When the (112̄0) facet of Al1 In1 P1 Sb1 (R3m) (8.4-Å-thick slab) is calculated with MACE-MPA-0 (machine-learned potential), the γ_surf is 0.27 J/m². When the (110) surface of zinc-blende AlAs (F-43m) (4.1 Å film) is calculated with PBE+D3(BJ), the γ_surf is 0.80 J/m². We ran MACE-MPA-0 (machine-learned potential) on the (100) facet of Ge2 Hf1 Si2 Ti1 (C2) (8.8-Å-thick slab) and found that its γ_surf is 1.45 J/m². We ran EAM (force field) on the (110) facet of Ag (Fm3̄m) (8.6-Å-thick slab) and found that its γ_surf is 0.76 J/m². In experiments on Ag (Fm-3m), the mean surface energy is 1.1 J/m² (solid-vapour, at the melting point). When the (010) facet of Ag1 Co1 Cu3 (Imm2) (5.4-Å-thick slab) is calculated with DFT (PBEsol), the γ_surf is 1.75 J/m². When the (001) facet of Au1 Ga1 (Pnma) (6.5-Å-thick slab) is calculated with MACE-MPA-0 (machine-learned potential), the γ_surf is 0.58 J/m². We ran revPBE on the (11-20) surface of NaNbO2 (P63/mmc) (6.0 Å film) (remark: doubtful: it includes the strain energy of another functional's geometry) and found that its γ_surf is 1.65 J/m². When the (100) facet of Ag1 Cu1 Ni1 Sn1 (Pmn2₁) (6.7-Å-thick slab) is calculated with r2SCAN meta-GGA (remark: doubtful: it includes the strain energy of another functional's geometry), the γ_surf is 1.09 J/m². When the (010) facet of Si4 Ta1 W1 (Cmmm) (15.9-Å-thick slab) is calculated with r2SCAN meta-GGA, the γ_surf is 2.29 J/m². When the (112̄0) facet of Al4 As1 P2 Sb1 (R3m) (4.1-Å-thick slab) is calculated with PET-OMat-S (machine-learned potential), the γ_surf is 0.53 J/m². When the (001) facet of low-temperature covellite (CuS) (5.5-Å-thick slab) is calculated with PET-OMAD-S (machine-learned potential), the γ_surf is 0.74 J/m². When the (0001) facet of Cu2 Hf1 P2 (P3̄m1) (6.1-Å-thick slab) is calculated with DFT-LDA (remark: doubtful: it includes the strain energy of another functional's geometry), the γ_surf is 0.87 J/m². When the (112̄0) facet of As1 Cl1 Mg2 (R3m) (10.9-Å-thick slab) is calculated with DFT (PBEsol), the γ_surf is -0.04 J/m². We ran DFT (PBEsol) on the (110) surface of RuCoAl2 (P4/mmm) (8.2 Å film) and found that its γ_surf is 2.49 J/m². We ran PET-OMat-S (machine-learned potential) on the (010) surface of HfTiSi2 (Pmc21) (5.1 Å film) and found that its γ_surf is 2.22 J/m². We ran DFT (PBEsol) on the (101) facet of Ni1 Ru1 Si4 (P4/mmm) (9.5-Å-thick slab) and found that its γ_surf is 1.38 J/m². When the (112̄0) facet of ordered Mg₀.₅Zn₀.₅O (P3m1) (9.8-Å-thick slab) is calculated with PBE+D3 (remark: doubtful: it includes the strain energy of another functional's geometry), the γ_surf is 1.45 J/m². We ran rigid-ion Morse (force field) on the (100) facet of ordered Ge₀.₅Si₀.₅O₂ (C2/m) (8.7-Å-thick slab) and found that its γ_surf is 1.46 J/m². We ran DFT (PBEsol) on the (100) surface of TiTaCo2Si2 (Pmn21) (3.6 Å film) and found that its γ_surf is 2.61 J/m². When the (100) facet of ordered PtGe₀.₅Si₀.₅ (Pmn2₁) (3.6-Å-thick slab) is calculated with SevenNet-l3i5 (machine-learned potential), the γ_surf is 0.84 J/m². When the (112̄0) facet of As2 Ga3 In1 Sb2 (P3m1) (10.7-Å-thick slab) is calculated with r²SCAN+D3(BJ) (remark: doubtful: it includes the strain energy of another functional's geometry), the γ_surf is 0.49 J/m². We ran DFT (PBEsol) on the (010) surface of PtPdGe2 (P21/m) (7.3 Å film) and found that its γ_surf is 1.41 J/m². When the (010) facet of Ir5 Ru1 (C2/m) (16.2-Å-thick slab) is calculated with r2SCAN meta-GGA (remark: doubtful: it includes the strain energy of another functional's geometry), the γ_surf is 3.20 J/m². We ran DFT (PBEsol) on the (001) facet of rock-salt AgCl (Fm3̄m) (8.2-Å-thick slab) and found that its γ_surf is 0.21 J/m².